DFT results

compound & space group & case & method & result \\
\hline
NbMnNi2 & I4/mmm & - & MACE-MPA-0 (machine-learned potential) & shear modulus (Hill average) 71.96 GPa; Young's modulus (Hill average) 187.2 GPa; elastic constant C11 185.2 GPa; elastic constant C12 115.3 GPa; elastic constant C13 142.6 GPa; elastic constant C33 299.0 GPa \\
CuCoPtPd & Pmmm & - & EAM (force field) & shear modulus (Hill average) 57.24 GPa; Young's modulus (Hill average) 156.7 GPa; Poisson's ratio (Hill average) 0.368; longitudinal speed of sound in a polycrystal 4.497 km/s; transverse speed of sound in a polycrystal 2.052 km/s; elastic Debye temperature 293.2 K \\
Rh7Ag & Fm-3m & - & PET-OMAD-S (machine-learned potential) & shear modulus (Hill average) 142.3 GPa; Young's modulus (Hill average) 362.7 GPa; elastic constant C11 406.9 GPa; elastic constant C12 199.3 GPa; elastic constant C44 175.7 GPa; Poisson's ratio (Hill average) 0.275 \\
Sc$_{9}$Al$_{3}$SO$_{2}$ & P$\bar{3}$m1 & - & SevenNet-l3i5 (machine-learned potential) & shear modulus (Hill average) 47.48 GPa; Young's modulus (Hill average) 124.8 GPa; elastic constant C11 177.2 GPa; elastic constant C12 83.49 GPa; elastic constant C13 81.56 GPa; elastic constant C33 162.6 GPa \\
PtLi$_{5}$ & C2/m & - & SevenNet-0 (machine-learned potential) & shear modulus (Hill average) 8.96 GPa; Young's modulus (Hill average) 24.04 GPa; Poisson's ratio (Hill average) 0.342; longitudinal speed of sound in a polycrystal 3.124 km/s; transverse speed of sound in a polycrystal 1.531 km/s; elastic Debye temperature 200.5 K \\
ZrW$_{2}$VSi$_{4}$ & C2/m & - & PET-OMat-S (machine-learned potential) & shear modulus (Hill average) 43.93 GPa; Young's modulus (Hill average) 121.2 GPa; Poisson's ratio (Hill average) 0.380; longitudinal speed of sound in a polycrystal 5.204 km/s; transverse speed of sound in a polycrystal 2.293 km/s; elastic Debye temperature 309.4 K \\
TiPdSi$_{2}$ & Pmmm & - & PET-OMat-S (machine-learned potential) & shear modulus (Hill average) 29.34 GPa; Young's modulus (Hill average) 82.35 GPa; Poisson's ratio (Hill average) 0.404; longitudinal speed of sound in a polycrystal 5.446 km/s; transverse speed of sound in a polycrystal 2.189 km/s; elastic Debye temperature 304.3 K \\
CrMnRh$_{4}$Al$_{2}$ & P4/mmm & - & SevenNet-l3i5 (machine-learned potential) & shear modulus (Hill average) 51.34 GPa; Young's modulus (Hill average) 141.6 GPa; elastic constant C11 304.8 GPa; elastic constant C12 90.32 GPa; elastic constant C13 188.7 GPa; elastic constant C33 207.6 GPa \\
MgSn$_{2}$HgTe$_{4}$ & P2/m & - & PET-MAD-S 1.6 (machine-learned potential) & shear modulus (Hill average) 17.24 GPa; Young's modulus (Hill average) 45.61 GPa; Poisson's ratio (Hill average) 0.323; longitudinal speed of sound in a polycrystal 3.130 km/s; transverse speed of sound in a polycrystal 1.600 km/s; elastic Debye temperature 171.8 K \\
VPd$_{2}$Au & P4/mmm & - & SevenNet-0 (machine-learned potential) & shear modulus (Hill average) 49.13 GPa; Young's modulus (Hill average) 134.9 GPa; elastic constant C11 275.5 GPa; elastic constant C12 118.3 GPa; elastic constant C13 152.4 GPa; elastic constant C33 205.5 GPa \\
Ir$_{4}$Mg$_{3}$Si & I4/mmm & lattice fixed to that of Ir$_{4}$Zn$_{3}$Si & PET-MAD-S 1.6 (machine-learned potential) & shear modulus (Hill average) 125.2 GPa; Young's modulus (Hill average) 315.7 GPa; elastic constant C11 402.4 GPa; elastic constant C12 135.1 GPa; elastic constant C13 142.0 GPa; elastic constant C33 345.8 GPa \\
Mo$_{3}$Te$_{2}$S$_{2}$ & C2/m & - & MACE-MPA-0 (machine-learned potential) & shear modulus (Hill average) 47.63 GPa; Young's modulus (Hill average) 120.4 GPa; Poisson's ratio (Hill average) 0.264; longitudinal speed of sound in a polycrystal 4.494 km/s; transverse speed of sound in a polycrystal 2.546 km/s; elastic Debye temperature 312.6 K \\
Be2Si2P3Sb & C2 & - & PET-OMAD-S (machine-learned potential) & shear modulus (Hill average) 54.24 GPa; Young's modulus (Hill average) 133.7 GPa; Poisson's ratio (Hill average) 0.232; longitudinal speed of sound in a polycrystal 6.851 km/s; transverse speed of sound in a polycrystal 4.045 km/s; elastic Debye temperature 508.3 K \\
ordered HgAs$_{0.75}$P$_{1.25}$ & P1 & - & PET-OMat-S+D3(BJ) (machine-learned potential) & shear modulus (Hill average) 22.08 GPa; Young's modulus (Hill average) 58.21 GPa; Poisson's ratio (Hill average) 0.318; longitudinal speed of sound in a polycrystal 3.531 km/s; transverse speed of sound in a polycrystal 1.823 km/s; elastic Debye temperature 208.9 K \\
Cs$_{2}$CaZn$_{2}$S$_{4}$ & C2/m & - & DFT-r2SCAN & shear modulus (Hill average) 19.70 GPa; Young's modulus (Hill average) 49.11 GPa; Poisson's ratio (Hill average) 0.246; longitudinal speed of sound in a polycrystal 3.873 km/s; transverse speed of sound in a polycrystal 2.247 km/s \\
SrTlO$_{6}$I & P312 & - & DFT-PBEsol & shear modulus (Hill average) 33.89 GPa; Young's modulus (Hill average) 89.34 GPa; elastic constant C11 169.4 GPa; elastic constant C12 100.2 GPa; elastic constant C13 47.29 GPa \\
In$_{4}$NP$_{2}$As & Pm & - & GFN1-xTB (tight binding) & shear modulus (Hill average) 20.86 GPa; Young's modulus (Hill average) 56.27 GPa; Poisson's ratio (Hill average) 0.349; Vickers hardness (empirical estimate) 3.150 GPa; longitudinal speed of sound in a polycrystal 4.148 km/s; transverse speed of sound in a polycrystal 1.999 km/s \\
Ba$_{6}$CaAu & I4/mmm & - & PET-MAD-S 1.6 (machine-learned potential) & shear modulus (Hill average) 3.58 GPa; Young's modulus (Hill average) 9.61 GPa; elastic constant C11 12.43 GPa; elastic constant C12 10.10 GPa; elastic constant C13 7.53 GPa; elastic constant C33 16.37 GPa \\
Hg$_{3}$ZnS$_{2}$Se$_{2}$ & P3m1 & - & MACE-MPA-0 (machine-learned potential) & shear modulus (Hill average) 12.86 GPa; Young's modulus (Hill average) 35.13 GPa; elastic constant C11 57.03 GPa; elastic constant C12 36.45 GPa; elastic constant C13 31.15 GPa; elastic constant C33 85.69 GPa \\
NbCrW$_{4}$CN$_{5}$ & Pm & - & MACE-MPA-0 (machine-learned potential) & shear modulus (Hill average) 149.6 GPa; Young's modulus (Hill average) 393.7 GPa; Poisson's ratio (Hill average) 0.316; longitudinal speed of sound in a polycrystal 6.428 km/s; transverse speed of sound in a polycrystal 3.334 km/s; elastic Debye temperature 517.5 K \\
YAl$_{5}$As$_{5}$Se & P1 & - & PET-OMat-S (machine-learned potential) & shear modulus (Hill average) 39.18 GPa; Young's modulus (Hill average) 99.94 GPa; Poisson's ratio (Hill average) 0.275; longitudinal speed of sound in a polycrystal 5.182 km/s; transverse speed of sound in a polycrystal 2.886 km/s; elastic Debye temperature 352.9 K \\
Cr4RuIr4 & Imm2 & - & MACE-MPA-0 (machine-learned potential) & shear modulus (Hill average) 149.8 GPa; Young's modulus (Hill average) 372.3 GPa; Poisson's ratio (Hill average) 0.243; longitudinal speed of sound in a polycrystal 5.448 km/s; transverse speed of sound in a polycrystal 3.175 km/s; elastic Debye temperature 441.6 K \\
Hf$_{2}$PdSi$_{2}$ & C2/m & - & PET-OMat-S (machine-learned potential) & shear modulus (Hill average) 70.58 GPa; Young's modulus (Hill average) 184.6 GPa; Poisson's ratio (Hill average) 0.307; longitudinal speed of sound in a polycrystal 4.964 km/s; transverse speed of sound in a polycrystal 2.617 km/s; elastic Debye temperature 340.5 K \\
tetragonal thallium indium telluride & I4/mcm & - & DFT-PBEsol & shear modulus (Hill average) 15.69 GPa; Young's modulus (Hill average) 39.42 GPa; elastic constant C11 40.61 GPa; elastic constant C12 17.69 GPa; elastic constant C13 16.75 GPa \\